According to r2SCAN, substitutional Cu_Al at the coincidence boundary between NiAl (110) and bcc Ta (110) (1 solute per 0.70 nm², 2:3 surface unit cell match, twist angle 0°, Ta strain 0.1% and 0.1%) (remark: not checked against measurements; an idealized interface, with no sites tried inside the Ta; the conductor would break within itself first) has a free-surface segregation energy from a substitutional site in bulk NiAl (negative if bound) (solute on the NiAl fracture surface) of 0.11 eV.

According to r2SCAN, Ru_Al substitutional defect at the coincidence-site interface of NiAl(110) and cubic (3C) SiC(111) with Si termination (Γ = 1/1.16 atoms/nm², 10:14 interface supercell, twisted by 10.9°, SiC lattice strained 1.4% and -0.6%) (remark: not checked against measurements; an idealized interface, with no sites tried inside the SiC) has a free-surface segregation energy from a substitutional site in bulk NiAl (negative if bound) (solute on the NiAl fracture surface) of -0.18 eV.